Calculations on the complex formed by an In-for-Hf substitution and a S-for-O substitution in monoclinic HfO2 (space group P21/c) (defect charge -1, O site with CN = 3, host d(O–Hf) = 2.04–2.14 Å) with DFT-r2SCAN yield a Bader charge of O (one atom 2.3 Å from the defect's centre) of -1.29 e, a Bader charge of O (one atom 2.4 Å from the defect's centre, the lower in value of 2 sorts there) of -1.35 e, a Bader charge of O (one atom 2.4 Å from the defect's centre, the higher in value of 2 sorts there) of -1.28 e, a Bader charge of O (one atom 2.5 Å from the defect's centre) of -1.33 e, a Bader charge of O (one atom 2.9 Å from the defect's centre) of -1.33 e and a Bader charge of Hf (one atom 3.0 Å from the defect's centre) of 2.58 e.
With HSE06 on r²SCAN geometries, we obtain for an O atom (bonded to 3 In; 2.16 Å from the defect) at interstitial H (charge -1; as a hydroxyl; nearest metals In at 2.4 Å, Zn at 2.5 Å, In at 2.7 Å, In at 2.9 Å and In at 2.9 Å) in amorphous InZnO_x (In/Zn = 5/1) (remark: such values missed their lab check; a learned potential made the glass; it may ionize in a larger cell; metals trap two of the electrons, and in HSE06 such forms are almost never as stable as charge +1) a quadrupole coupling C_Q of ¹⁷O of 4.93 MHz.
With RPBE on r²SCAN geometries, we obtain for a K-for-Si substitution in NiSi2 (space group Fm-3m) (remark: not checked against measurements) a solution energy (against bulk K and bulk Si) of 4.40 eV.
Calculations on interstitial O in cubic Y2O3 (space group Ia-3) (μ_tot(q = -1) = 1 μB, μ_tot(q = -2) = 0 μB) with DFT-HSE06 (remark: one charge is never the lowest (negative U); such barriers missed their lab check, and real ones can be far lower) yield a classical capture barrier from the configuration-coordinate curves (electron capture at charge -1) of 0.65 eV and a Marcus capture barrier (electron capture at charge -1) of 1.09 eV.